Crystal; Symmetry; System; Method; Remark; Result
underdense amorphous InGaZnO₄ of density 4.75 g/cm³; -; "Ga atom (neighbours O at 1.87, 1.87 and 1.90 Å; H at 1.58 Å; nearest metal Ga at 2.81 Å; 1.58 Å from the defect) at an O vacancy holding one H (charge -1; as H on metal; the missing O was bonded to 1 Ga and 2 Zn; nearest metals Ga at 1.8 Å, Zn at 2.3 Å, Zn at 2.7 Å, In at 3.1 Å and Ga at 3.8 Å)"; r²SCAN ΔSCF; "not checked against measurements; a learned potential made the glass; metals trap two of the electrons, and in HSE06 such forms are almost never as stable as charge +1; without the cell's charged background, about 0.2 eV higher per unit of positive charge"; E_B(Ga 2p) − ⟨E_B(Ga 2p, defect-free film)⟩ 0.61 eV
Mo(110) (clean surface); -; "Hf atom (in Cl3Hf; bonded to 3 Cl, and to 4 Mo of the surface) of the adsorbed product of the step HfCl4 → HfCl3* + Cl*, surface concentration Γ = 0.89 nm⁻²"; r²SCAN ΔSCF on r²SCAN+rVV10 geometries; "its lab check passed, but had no case like this; its calibration, in a metal, may not carry over; the product may have lower forms; less sure for a transition metal in a compound"; Fermi-referenced Hf 4f7/2 XPS binding energy calibrated to a single measured peak 15.44 eV
α-cristobalite SiO₂(101) with single silanols (one OH per surface Si) at 4.9 per nm²; -; "reaction O-SiMe3* + NH3 → O-H* + SiMe3(NH2) (inhibitor's displacement; following O-H* + SiMe3(NMe2) → O-SiMe3* + HNMe2; the grafted Si is bonded to one O of the surface), 1.63 nm² surface cell"; RPBE//r²SCAN+rVV10; not checked against measurements; "E_ads of the unreacted molecule (negative = bound) -0.33 eV; energy of the separated products relative to the separated reactants 0.55 eV; energy of reaction from isolated reactants to adsorbed products, before any product desorbs 0.42 eV; desorption energy of the gaseous product 0.13 eV"
monoclinic hafnium oxide; P2₁/c; manganese at an interstitial site; DD-RSH-CAM; "a lower state may be missing; less sure for a partly filled d or f shell; this method missed its lab check"; "(3+/2+) thermodynamic transition level above the valence band edge 3.28 eV; (3+/2+) thermodynamic transition level below the conduction band edge 3.51 eV; (2+/1+) thermodynamic transition level above the valence band edge 4.48 eV; (2+/1+) thermodynamic transition level below the conduction band edge 2.30 eV"
thermal ALD recipe for Ru on Ru(0001) (pulse order: CpRu(CH3)(CO)2, O₃, H₂); -; doses: 10 Pa for 2 s then 100 Pa for 10 s then 100 Pa for 10 s, with 5 s purges; a mean-field microkinetic model on optB88-vdW//rev-vdW-DF2 (worse than guessing on published processes); "this model missed its lab check; the model has no sink for the precursor's carbon, so any that stays limits growth; no growth of Ru, with solid RuO2 favoured; that may be false, as this functional puts deposition too far uphill"; net Ru growth per cycle at 100 °C 0.00 atoms/nm²
Si(111):H with one H on every top-layer Si atom, after uptake of 3.5 HF per nm²; -; reaction HF(g) → HF(surface, split or whole), 1.15 nm² surface cell; HSE06//r²SCAN+rVV10; "r2SCAN+rVV10 missed its lab check on metals; a rebuilt layer, which a real surface needn't reach"; "coverage-averaged reaction energy, 0 → this coverage -0.93 eV; average reaction energy from 2.6 per nm² to this coverage -0.92 eV"
the reaction TaNF3* + H* → TaNF2* + HF* on N-terminated ε-TaN(10-11); -; -; harmonic transition-state theory on r²SCAN+rVV10//rev-vdW-DF2; "the same calculation in rev-vdW-DF2 missed its lab check on barriers; freeing the products takes more than this barrier; probably too high; only an estimate, as no saddle converged; a reactant or product has no intact minimum"; "log10(k_f/s⁻¹) at 200 °C, per site at unit coverages -13.4; log10(k_f/s⁻¹) at 300 °C, per site at unit coverages -8.5; log10(k_f/s⁻¹) at 400 °C, per site at unit coverages -5.1"
free-standing 2H-MoSe₂ monolayer with Ga at the Se site; -; -; dielectric-dependent range-separated hybrid r²SCAN; such values missed their lab check; "(1+/0) thermodynamic transition level above the valence band edge 0.58 eV; (1+/0) thermodynamic transition level below the conduction band edge 1.85 eV; charge-state transition energy E(+1/0) on the absolute vacuum scale -5.40 eV; (0/1-) thermodynamic transition level above the valence band edge 1.43 eV; (0/1-) thermodynamic transition level below the conduction band edge 1.00 eV; charge-state transition energy E(0/-1) on the absolute vacuum scale -4.55 eV"